{"compound": "free-standing HfO2 slab (parent phase: monoclinic P21/c, orientation: (111), cation layers: 2)", "system": "with 4 × (O replaced by 2 F) on each face per 49 Å² cell", "method": "r²SCAN+rVV10", "remark": "not checked against measurements; it may have no barrier to the lower form; only metastable; the k-mesh can miss a band edge", "VBM depth below the mean vacuum level of the two faces [eV]": 10.35, "EA (average of both surfaces) [eV]": 4.88, "calculated bandgap energy (counting any surface states) [eV]": 5.47}
{"compound": "substrate-free ZrO2 film with a thickness of 8 cation layers, cut parallel to the (101) plane of the polar Pca21 crystal", "system": "polar axis c, with 1 × (O replaced by N on the positive face and H⁺ added on the negative face) per 37 Å² cell", "method": "one-shot HSE06 on r²SCAN+rVV10 orbitals and geometries", "remark": "this method missed its lab check; sensitive to the arrangement of H; the k-mesh can miss a band edge", "ionisation energy from the bulk band edge (polarisation's positive face) [eV]": 7.22, "bulk-based ionization potential (IP) of the negative polar face [eV]": 6.77}
{"compound": "substrate-free Hf0.5Zr0.5O2 film with a thickness of 6 cation layers, cut parallel to the (001) plane of the polar Pca21 crystal", "system": "polar axis c, Hf and Zr in alternate planes, at -3% biaxial strain, with 1 × (OH⁻ added on the positive face and H⁺ added on the negative face) per 25 Å² cell", "method": "r²SCAN+rVV10", "remark": "not checked against measurements; sensitive to the arrangement of H; the k-mesh can miss a band edge", "ionisation potential at the positive polar surface [eV]": 6.02, "E_vac − E_VBM at the negative polar surface [eV]": 6.65, "E_vac − E_CBM at the positive polar face [eV]": 2.81, "χ (P⁻ surface) [eV]": 3.44, "calculated bandgap energy (counting any surface states) [eV]": 3.21}